TiAl (titanium monoaluminide) [P-6m2] by PET-OMat-S (machine-learned potential) -> ΔHf -0.26 eV/atom; vs observed: TiAl (P4/mmm): formation enthalpy = -72.8 kJ/mol, or -0.3773 eV/atom (298 K)
Li5AgCl6 [P-3m1] by PET-MAD-S 1.6 (machine-learned potential) -> G_Hill 19.71 GPa, modulus of elasticity (Hill average) 50.03 GPa, C11 61.15 GPa, C12 21.49 GPa, C13 22.48 GPa, C33 70.19 GPa
Hf3PtS8 [R-3m] by PET-MAD-S 1.6 (machine-learned potential) -> ΔHf -1.42 eV/atom
LaPtInSi2 [Pmm2], +1% uniaxial strain along [100] by PBE -> DOS at EF 0.376 states/eV per atom, energy relative to the unstrained structure 0.469 meV atom⁻¹, axial stress under uniaxial loading (tensile positive) 0.721 GPa
Cd2SeTe [R3m], -2% biaxial strain in the (0001) plane by revPBE+D3(BJ) -> energy relative to the unstrained structure 5.605 meV atom⁻¹, avg. in-plane stress (+ = tension) -1.464 GPa
ordered Ge0.5Si4.5C [P3m1] by GFN1-xTB (tight binding) -> DOS within ~0.4 eV of EF 0.073 states/eV per atom
Si5GeN8 [Cc], -0.8% uniaxial strain along [100] by r²SCAN -> calculated bandgap energy 4.88 eV
PtNiCu2Al4 [Pmmm], (001) biaxial strain, ε = +1% by PBE -> DOS within ~0.2 eV of EF 0.244 states/eV per atom, energy relative to the unstrained structure 0.863 meV atom⁻¹, avg. in-plane stress (+ = tension) 1.036 GPa
ordered In0.5Ga0.5S0.125Se0.875 [P3m1] by r2SCAN+D3(BJ) -> unit-cell edge length a 3.860 Å, c-axis lattice parameter 32.95 Å, mass per unit volume 5.167 g cm⁻³, mean NN distance 2.529 Å
MnFePt2Ni4 [C2/m], uniaxial strain ε = +1.5% along [001] by PBE -> DOS within ~0.2 eV of EF 0.706 states/eV per atom, spin polarization near the Fermi level -42.17 %, largest local magnetic moment (spin contribution) 3.420 Bohr magnetons, energy relative to the unstrained structure 2.043 meV atom⁻¹, axial stress under uniaxial loading (tensile positive) 3.651 GPa
Y2ScInN4 [Cm], -2.25% uniaxial strain along [100], other dimensions held by PBE -> calculated bandgap energy 0.97 eV
Cu2InAlS4 [P-3m1] by r²SCAN -> volume per atom 20.6 A^3/atom
ordered KTa0.5Nb0.5O3 [Pmm2], +3.6% [001]/[100] shear strain by PBE (remark: doubtful: the cells may differ in a second way, such as a distortion that only some of them made, so their differences needn't come from the stated change) -> directional harmonic mean hole mass ⟨1/mh*⟩⁻¹ 1.562 mₑ, energy relative to the unstrained structure 3.458 meV atom⁻¹, shear stress τ 2.926 GPa
AlYO3 [P3m1] by PBE -> directional harmonic mean hole mass ⟨1/mh*⟩⁻¹ 1.307 mₑ
CaInCo2Al8 [Cmmm] by r²SCAN (remark: doubtful: it includes the strain energy of another functional's geometry) -> ΔHf -0.29 eV/atom
ZrSSe, atomically thin sheet by HSE03 -> calculated lowest direct band-gap energy E_dir 1.208 eV
NbMoNi6 [P-6m2] by MACE-MPA-0 (machine-learned potential) -> G_Hill 89.52 GPa, modulus of elasticity (Hill average) 236.1 GPa, C11 347.0 GPa, C12 159.8 GPa, C13 147.0 GPa, C33 350.8 GPa
GeSi4C5 [I-4] by PBEsol (remark: doubtful) -> average electron effective mass 0.29 mₑ
NaBiO3 (sodium bismuthate(V)) [R3c] by PBE (remark: doubtful) -> directional harmonic mean hole mass ⟨1/mh*⟩⁻¹ 6.361 mₑ
ordered Sn0.25Si0.25Ge0.5 [P63mc], (0001) biaxial strain, ε = +0.8% by PBEsol -> unit-cell edge length a 4.156 Å, c-axis lattice parameter 13.51 Å, mass per unit volume 4.799 g cm⁻³, mean NN distance 2.487 Å, shortest Ge–X distance (X in the first shell) 2.430 Å, maximum first-shell Ge–neighbour separation r_max 2.637 Å
Ge5Sn [P2/m] by GFN1-xTB (tight binding) -> volume per atom 25.5 A^3/atom
PbTiN2 [R-3m], constrained to the GeTiN2 lattice by PBE -> mean NN distance 2.147 Å, average of the 6 shortest interatomic distances from the Pb site 2.466 Å
Co3Pt [Pm-3m], at 15 GPa by PBEsol -> volume per atom 11.1 A^3/atom
FeCoMnNi [Pmmm], uniaxial strain ε = +1% along [100] by PBE -> total magnetic moment per atom 1.06 μB per atom; vs observed: unstrained FeCoMnNi (fcc, Fm-3m): saturation moment per atom = 0.19 μB (as-cast, not at 0 K)